{"formula": "trigonal Li3 O2 Rb1", "sg": "P3̄m1, trigonal", "xc": "PBE+D3", "hole effective mass (harmonic mean over directions) [mₑ]": 6.158}
{"formula": "MnFeNi6", "sg": "P4/mmm", "case": "+1.2% uniaxial strain along [001]", "xc": "GGA-PBE", "magnetization M [Bohr magnetons per atom]": 1.2}
{"formula": "wurtzite germanium carbide", "sg": "P6₃mc, hexagonal", "case": "at 4.5 GPa", "xc": "GGA-PBEsol", "lattice parameter a [Å]": 3.192, "c [Å]": 5.255, "ρ [g cm⁻³]": 6.060, "mean distance to the closest neighbouring atom [Å]": 1.958, "smallest first-neighbour distance of carbon [Å]": 1.958, "distance from C to its farthest first-shell neighbor [Å]": 1.968}
{"formula": "monoclinic Ge1 O6 Si2", "sg": "C2, monoclinic", "xc": "rigid-ion Morse (force field)", "cell volume per atom [A^3/atom]": 14}